Computed values

Task: estimate the HSE06 result for a Fe substitutional on Al in aluminium nitride (charge -1, spin 2, about Cs symmetry, nucleus: Al with 4 N at 1.84 to 1.91 Å, 3.13 Å from the atom with the most spin, mean of 2 alike).
Answer: ²⁷Al quadrupolar coupling constant -4.67 MHz, electric field gradient asymmetry parameter 0.40, Voronoi spin population of the atom 0.007 electrons, integrated s spin density inside the atomic PAW sphere 0.001 electrons, PAW-sphere p spin population of the atom 0.001 electrons and d-orbital spin population in the atom's PAW sphere 0.002 electrons

Task: estimate the HSE06 result for a S substitutional on O in alpha-aluminium oxide (charge +1, spin 1/2, about C2 symmetry, nucleus: Al with 5 O at 1.77 to 2.06 Å and 1 S at 2.13 Å, 2.13 Å from the atom with the most spin, mean of 2 alike) (remark: this charge is never the stable one).
Answer: ²⁷Al quadrupolar coupling constant -10.0 MHz, electric field gradient asymmetry parameter 0.55, Voronoi spin population of the atom -0.003 electrons, integrated s spin density inside the atomic PAW sphere -0.002 electrons, PAW-sphere p spin population of the atom -0.003 electrons and d-orbital spin population in the atom's PAW sphere -0.001 electrons